DFT results

According to r2SCAN+rVV10, In3Se2S2 (R-3m) has a shear modulus G of 19 GPa and a Young's modulus of elasticity of 50 GPa.
According to r2SCAN meta-GGA, nickel aluminum oxide (Ni3AlO6) (P2_1/m) has a mass per unit volume of 5.16 g cm⁻³ and a crystal binding energy relative to isolated atoms of 5.00 eV atom⁻¹.
According to r2SCAN+rVV10, the (110) face of magnesium cadmium selenide (Mg2CdSe3) (Cmc2_1) has an ionisation energy of 6.50 eV.
At the r2SCAN meta-GGA level, hafnium zirconium arsenide (HfZrAs) (Pnma) shows a net magnetic moment μ of 0.00 μB/atom.
According to r2SCAN meta-GGA, the (061) surface of Th2Cu2Sn (Cmmm) has a γ_surf of 1.26 J/m².
At the r2SCAN meta-GGA level, NaBaMn4As4 (Cmmm) shows a heat of formation of -0.76 eV atom⁻¹.
At the the study of doping limits (r2SCAN, against HSE06's band edges) level, copper aluminum tin selenide (CuAlSnSe4) (I-4) shows an n-type Fermi-level limit below EC of 0.52 eV and a p-type doping limit above the VBM of 0.35 eV.
At the DFT (PBEsol) level, FeB-type HfSi (Pnma) shows a bulk modulus of 160 GPa.
At the r2SCAN meta-GGA level, scandium germanide (ScGe) (Cmcm) shows a mass per unit volume of 5.12 g cm⁻³, an energy above the lowest-energy combination of other phases of -40 meV per atom, a crystal binding energy relative to isolated atoms of 4.84 eV atom⁻¹ and a Fermi-level density of states of 0.47 per eV per atom.
At the r2SCAN meta-GGA level, the (100) surface of Th5Si4 (P41212) shows a γ_surf of 1.34 J/m².
According to HSE06 hybrid DFT, strontium magnesium arsenide (Sr2Mg2As3) (C2/m) has a calculated Eg of 0.99 eV.
At the r2SCAN, against HSE06's band edges level, an Ir dopant on a Si site in beta-SiC shows a defect donor level below the conduction band edge of 0.22 eV and a deepest defect energy level (above the VBM or below the CBM, whichever is closer) of 0.22 eV.
According to r2SCAN meta-GGA, the (11-1) face of nickel platinum silicide (NiPtSi2) (P2_1/m) (NSP calculation) has a γ_surf of 1.45 J/m².
According to G0W0 with spin-orbit coupling, BaGeO3 (P212121) has a calculated Eg of 6.41 eV.
At the r2SCAN+rVV10 level, Sc3AsTe3 (P2_1/m) shows a heat of formation of -1.44 eV atom⁻¹.
At the r2SCAN+rVV10 level, MgCu2SiTe4 (I-4) shows a bulk modulus of 54 GPa.
At the r2SCAN+rVV10 level, ordered ScSe0.8S0.2 (I4/m) shows a bulk modulus of 90 GPa.
According to RPA on RPBE's orbitals, for r2SCAN+rVV10's lowest face, cubic TiSrO3 (Pm-3m) has a surface energy in the random phase approximation of 1.26 J/m².
According to r2SCAN+rVV10, thorium germanide (ThGe2) (Cmmm) has a mass per unit volume of 8.98 g cm⁻³, an energy above the lowest-energy combination of other phases of -51 meV per atom, a crystal binding energy relative to isolated atoms of 5.52 eV atom⁻¹ and a Fermi-level density of states of 0.32 per eV per atom. As measured, ThGe2 (ZrSi2 type, Cmcm) has a density of 8.66 g/cm³ (X-ray).
At the r2SCAN meta-GGA level, manganese aluminum germanide (Mn3Al2Ge) (Cmmm) shows a spin polarization of the current (negative for minority spin) of 0.00 %, a lowest plasma frequency ωp along any direction of 3.14 eV, a plasma frequency maximized over polarization directions of 4.15 eV, a ρλ product of 16.0 10⁻¹⁶ Ω m², a ρ0λ along the optimal transport axis of 12.3 10⁻¹⁶ Ω m² and a product of bulk resistivity and mean free path along the least favourable axis of 23.0 10⁻¹⁶ Ω m².
According to r2SCAN+rVV10, Hg8Cd7NbTe8Se8 (P1) has a mass per unit volume of 6.77 g cm⁻³, an energy above the lowest-energy combination of other phases of 124 meV per atom, a crystal binding energy relative to isolated atoms of 2.34 eV atom⁻¹ and a Fermi-level density of states of 0.12 per eV per atom.
According to r2SCAN meta-GGA, a neutral Cd vacancy in CsCdAuS2 (Cmme) has a net magnetic moment of the vacancy supercell relative to the pristine supercell of 0.00 μ_B.
According to r2SCAN meta-GGA, Ta16Sc15SbO64 (C2) has an average volume per atom of 11.7 Å3/atom.
According to r2SCAN meta-GGA, MnZr2N3 (C2/m) has a mass per unit volume of 6.57 g cm⁻³, an energy above the lowest-energy combination of other phases of 37 meV per atom, a crystal binding energy relative to isolated atoms of 6.31 eV atom⁻¹ and a Fermi-level density of states of 0.21 per eV per atom.
According to r2SCAN+rVV10, the (110) face of AuS2Br (C222_1) has a γ_surf of 0.30 J/m².
At the r2SCAN meta-GGA level, the (10-10) face of barium cadmium niobium oxide (Ba3CdNb2O9) (P-3m1) shows a γ_surf of 1.02 J/m².
At the HSE06 hybrid DFT level, La16Mo7O48S (Cm) shows a calculated Eg of 4.93 eV.
At the r2SCAN+rVV10 level, scandium sulfide (Sc3S) (Cmcm) shows an average volume per atom of 19.8 Å3/atom.
According to r2SCAN meta-GGA, Al24Sr16O48Se3Cl (F-43m) has a heat of formation of -3.23 eV atom⁻¹.
At the an estimate of Ce³⁺'s light (r2SCAN+U ΔSCF and a learned potential's force constants) level, AlGdO3 perovskite (Pnma) shows a Ce(III) luminescence Stokes shift (est.) of 0.23 eV and an estimated FWHM of each of the two Ce³⁺ emission bands at 300 K of 205 meV.
According to r2SCAN meta-GGA, sodium barium tantalum oxide (Na2BaTa2O7) (I4/mmm) has a calculated Eg of 2.55 eV.
At the r2SCAN meta-GGA level, AuTl2Sn3 (Cm) (remark: with spin-orbit coupling) shows an energy above the lowest-energy combination of other phases of 70 meV per atom.